Calculated properties

When the complex formed by substitutional P and substitutional As in diamond (C) is calculated with HSE, the Eb for Fermi level at the valence band maximum (positive = bound) is -2.92 eV.
When Y3Mg3Pt2Cu (P-62m) is calculated with r²SCAN, the position of the lowest plasmon resonance is 12.18 eV.